{"formula": "Sm3MnAlS7", "sg": "P63", "xc": "r2SCAN", "volume [Å³ per atom]": 21.6}
{"formula": "LaAgIn5", "sg": "P4/mmm", "xc": "r²SCAN+rVV10, with independent particles", "film's extinction coefficient k at 193 nm": 1.90, "film's refractive index n at 193 nm": 0.64, "thickness for an optical density of 3 at 193 nm [nm]": 61}
{"formula": "PbGeS2", "sg": "R3m", "xc": "r²SCAN+rVV10 with the gap of HSE06, with independent particles", "film's extinction coefficient k at 193 nm": 1.97, "film's refractive index n at 193 nm": 0.96}
{"formula": "CdBe2Te3", "sg": "Cmc21", "xc": "HSE06", "formation energy [eV per atom]": -0.50}
{"formula": "Ca2Cu7Al3", "sg": "P2/m", "case": "(102) facet", "xc": "r2SCAN", "surface energy [J/m²]": 1.33}
{"formula": "Nb2VC2", "sg": "R3m", "case": "(01-15) facet", "xc": "r2SCAN", "surface energy [J/m²]": 2.03}
{"formula": "La3TlO", "sg": "Pm-3m", "xc": "r2SCAN", "width of the hyperbolic range of photon energy [eV]": 0.00, "chroma C*": 1, "lightness L*": 80.2, "redness a*": 1, "yellowness b*": 0.0, "least plasma energy over polarisations [eV]": 3.83}
{"formula": "La2InBi4", "sg": "P-4m2", "xc": "r²SCAN+rVV10", "width of the hyperbolic range of photon energy [eV]": 0.56, "chroma C*": 1, "lightness L*": 77, "redness a*": -1, "yellowness b*": 0.0, "least plasma energy over polarisations [eV]": 1.28}